Simulation summary

According to HSE06 (partly with r2SCAN force constants) + T-matrix and Boltzmann transport, an aluminum-for-silicon substitution in 4H-SiC (4H polytype, hexagonal (h) Si site, charge -1, no free-carrier scattering, 1e20 defects/cm³) (remark: the same calculation in r2SCAN missed its lab check on dopants that give free carriers; the defect's scattering is probably a little low) has a mean phonon-defect scattering rate (2 THz) of 0.012 ns⁻¹, a mean phonon-defect scattering rate (3 THz) of 0.059 ns⁻¹, a mean phonon-defect scattering rate (4 THz) of 0.19 ns⁻¹, a mean phonon-defect scattering rate (6 THz) of 1.5 ns⁻¹, a mean phonon-defect scattering rate (8 THz) of 13 ns⁻¹ and a mean phonon-defect scattering rate (12 THz) of 20 ns⁻¹.

At the one-shot HSE06 on r2SCAN+rVV10 orbitals and geometries level, an unsupported 5-cation-layer (111) slab cleaved from ferroelectric o-HfO2 (Pca21) (polar axis c, with 6 H2O taken up on each face per 45 Å² cell) (remark: the same calculation in r2SCAN+rVV10 missed its lab check; includes the effect of the field from its faces' net charge) shows an energy change from the bare film (per H2O taken up, negative if favorable) of -0.830 eV.

According to HSE06 on r2SCAN geometries, an O atom (bonded to 3 In and 1 Ga at 1.86 to 2.23 Å) in a-InGaO (In:Ga = 1:1) (defect-free, quenched sample 4) (remark: such values missed their lab check; a learned potential made the glass) has a quadrupole coupling C_Q of ¹⁷O of 2.16 MHz.

According to HSE06 on r2SCAN+rVV10 geometries, polar orthorhombic (Pca21) HfO2 with Ca on 3.12% of the cation sites and compensating vacancies on 1.56% of the O sites ((111) film at +1% biaxial strain, one quasi-random Hf31CaO63 cell, uniform polarization reversal with the polar and spacer layers swapping roles) (remark: another path to the same state is lower) has a computed band gap (at the transition state) of 5.45 eV.

At the ωB97X-D3(BJ) level, gaseous Si(OSiH3)⁺ (singlet, cation of: (siloxo)silicon) shows a Hirshfeld charge on the central Si atom of 0.87 e and a Hirshfeld charge on the siloxo ligand of 0.13 e.

According to ωB97M-V without VV10//ωB97X-D3(BJ), gaseous LuH (name: lutetium monohydride) has a dipole moment of 1.83 D.

According to r2SCAN+rVV10 on rescaled rev-vdW-DF2 geometries, Sb in place of one Al atom 4.0 Å below the Al-terminated Al3Ti(110) surface (remark: the same calculation in rev-vdW-DF2 missed its lab check on pure metals) has a substitution energy (Sb taken from gaseous SbH3 minus 3/2 H2, Al returned to solid Al) of -0.81 eV.

According to r2SCAN-D4/SMD//B3LYP-D4 with 12 explicit outer waters, the aqueous-phase reaction [Pb(NH3)(H2O)5]²⁺ + NH3 → [Pb(NH3)2(H2O)2]²⁺ + 3 H2O (remark: the same calculation in ωB97M-V/SMD missed its lab check; the method's mean absolute error on like measurements is 1.9 log units) has a log10 of the binding constant at 25 °C of 1.5.